DFT results

Y3AlC3 (Pmma) by HSE06 + SOC → S (undoped, τ ∝ 1/DOS, 600 K) -3 μV/K
CuAgBa2S2F2 (P-4m2) by r2SCAN + SOC → S (undoped, τ ∝ 1/DOS, 900 K) -1038 μV/K
SnGa2Se4 (Cccm) by HSE06 + SOC → S (undoped, τ ∝ 1/DOS, 900 K) 545 μV/K
BiIrP (P21/c) by HSE06 + SOC → S (undoped, τ ∝ 1/DOS, 300 K) -84 μV/K
Ba3BO3P (P63/mmc) by r2SCAN + SOC → S (undoped, τ ∝ 1/DOS, 900 K) 172 μV/K
cubic antiperovskite SnCa3O by r2SCAN + SOC (remark: The undoped crystal's own electrons and holes change the coefficient by 10 μV/K or more up to 10¹⁸ per cm³ at 300 K, up to 10¹⁹ at 600 K and up to 10¹⁹ at 900 K, and the second set's often at heavier doping and lower temperature too. Those values hang on the gap, and on giving electrons and holes the same relaxation time. r2SCAN usually makes a gap too narrow. HSE06 gives these bands a gap of 0.23 eV) → S (undoped, τ ∝ 1/DOS, 300 K) 29 μV/K, S (undoped, τ ∝ 1/DOS, 600 K) 22 μV/K, S (undoped, τ ∝ 1/DOS, 900 K) 21 μV/K
InRh2Ta2Sb (I-42d) by HSE06 + SOC → S (undoped, τ ∝ 1/DOS, 600 K) -292 μV/K
Li2AgSn2 (I41/amd) by r2SCAN + SOC (remark: The undoped crystal's own electrons and holes change the coefficient by 10 μV/K or more up to 10²¹ per cm³ at 300 K, up to 10²¹ at 600 K and up to 10²¹ at 900 K, and the second set's often at heavier doping and lower temperature too. Those values hang on the overlap, and on giving electrons and holes the same relaxation time. r2SCAN can close a real gap) → S (undoped, τ ∝ 1/DOS, 300 K) -9 μV/K